DFT results

PET-MAD-S 1.6 (machine-learned potential) gives BeZnSeTe (P3m1, trigonal) a bulk modulus of 56 GPa.

DFT (PBE) predicts that La2Ag3Cu3Al4 (Amm2) has a ΔEf of -0.3 eV atom⁻¹.

MACE-MPA-0 (machine-learned potential) gives CdGe₂SiS₅ (Cm, monoclinic) a ΔEf of -0.3 eV atom⁻¹.

DFT-LDA gives ordered Sn₀.₂₅Ge₀.₇₅ (R3m, rhombohedral) a D(E) averaged from about 0.2 eV below to about 0.2 eV above EF of 0.076 states/eV per atom.

DFT (PBE) predicts that Ti2TaNbRu4 (P4/mmm) (+1% uniaxial strain along [110]) (remark: doubtful) has a D(E) averaged from about 0.2 eV below to about 0.2 eV above EF of 0.873 states/eV per atom.

TPSS gives GaSn₃ (Fm3̄m, cubic) (at p = 6 GPa) (remark: doubtful) a D(E) averaged from about 0.2 eV below to about 0.2 eV above EF of 0.575 states/eV per atom and a ⟨vF⟩ of 11.25 10⁵ m/s.

HSE06@PBE predicts that tetragonal rutile tin dioxide ((001) in-plane biaxial strain of -0.8%) has a calculated min. direct gap of 2.943 eV. In the lab, unstrained SnO2 (rutile, P42/mnm) shows a band gap of 3.7 eV (0 K).

r2SCAN+rVV10 gives ordered Ge₀.₂₅Sn₀.₇₅C (Pmm2, orthorhombic) a V/N of 16 A^3/atom.

DFT (PBEsol) gives CdZrO₃ (cadmium zirconate) (R3c, rhombohedral) (+1% equibiaxial strain in (101̄0), other strain components zero) (remark: doubtful) an energy relative to the unstrained structure of 2.744 meV/atom.

PET-MAD-S 1.6 (machine-learned potential) predicts that TiNbRu₂ (P4/mmm, tetragonal) has a Hill shear modulus of 83.17 GPa, an isotropic Young's modulus in the Voigt–Reuss–Hill (VRH) scheme of 214.3 GPa, an elastic stiffness coefficient c11 of 275.2 GPa, an elastic stiffness coefficient c12 of 127.0 GPa, an elastic stiffness coefficient c13 of 104.3 GPa and an elastic stiffness coefficient c33 of 297.0 GPa.

DFT-LDA gives a sheet of VWSe4 (+2% biaxial strain in its plane) a D(E) averaged from about 0.2 eV below to about 0.2 eV above EF of 0.640 states/eV per atom and a highest spin magnetic moment among all atomic sites of 0.000 μB.

DFT (PBEsol) gives Al₂SnO₅ (Cmcm, orthorhombic) ((001) in-plane biaxial strain of +1.6%) a maximum distance from Sn to its first-shell neighbors of 2.177 Å and a lattice strain perpendicular to the (001) planes of -1.441 %.

DFT (PBEsol) predicts that rock-salt AgCl (Fm-3m) (+0.75% uniaxial strain along [110]) has an average electron effective mass of 0.25 m_0. Experimentally, unstrained AgCl (Fm-3m) has an electron mass of 0.431 m_e (polaron mass, low temperature, cyclotron resonance).

r2SCAN meta-GGA predicts that Pb3ZrTi2O9 (Pmm2) (+2% biaxial strain in the (100) plane) has a lattice parameter a of 3.920 Å, a b-axis length of 12.07 Å, a density of 7.588 g cm⁻³, a mean NN distance of 2.026 Å, a minimum first-shell distance around Pb of 2.490 Å and a maximum distance from Pb to its first-shell neighbors of 2.925 Å.

DFT (PBEsol) predicts that MoSe2 (Pa-3) (on the lattice of RuSe2) has a D(E) averaged from about 0.4 eV below to about 0.4 eV above EF of 0.864 states/eV per atom, a spin polarization P close to the Fermi level of 1.16 % and a highest spin magnetic moment among all atomic sites of 0.779 μB.

GFN1-xTB (tight binding) gives ordered W₀.₇₅Mo₀.₂₅S₀.₅Se₁.₅ (P3m1, trigonal) ((0001) in-plane biaxial strain of +1.6%) (remark: doubtful: the gap is so narrow that the bands may be crossed or inverted) a calculated bandgap energy of 0.1 eV.

PET-OMAD-S (machine-learned potential) gives ordered Si₂.₅Ge₀.₅C₂ (Cm, monoclinic) (uniaxial strain ε = -0.5% along [100]) a V/N of 12 A^3/atom.

DFT (PBEsol) predicts that Sr2TiSnO6 (I4/m) (-0.75% uniaxial strain along [001]) has a calculated min. direct gap of 3.084 eV.

MACE-MPA-0 (machine-learned potential) gives BaMgBiCl (P4/nmm, tetragonal) (at p = 1 GPa) a V/N of 36 A^3/atom.

PET-OMat-S (machine-learned potential) gives In3Ga2AlN6 (P3m1) a lowest Γ-point phonon frequency excluding acoustic modes (imaginary reported as negative) of 54.23 cm-1.

r2SCAN meta-GGA predicts that chalcostibite-type copper antimony diselenide ((001) in-plane biaxial strain of +3%) has a lattice parameter a of 6.584 Å, a b-axis length of 4.112 Å, a c of 14.61 Å, a density of 5.762 g cm⁻³, a mean NN distance of 2.473 Å and a minimum first-shell distance around Cu of 2.419 Å.

optB88-vdW predicts that ordered RbTa₀.₅Nb₀.₅O₃ (P4/mmm, tetragonal) (remark: doubtful) has a harmonic mean of the directional hole effective masses of 1.476 m_0.

r2SCAN meta-GGA gives RuWCN (Pmn2₁, orthorhombic) a D(E) averaged from about 0.2 eV below to about 0.2 eV above EF of 0.386 states/eV per atom.

DFT (PBE) predicts that ordered Mg₀.₅Hg₀.₅O (P3m1, trigonal) has a V/N of 15 A^3/atom.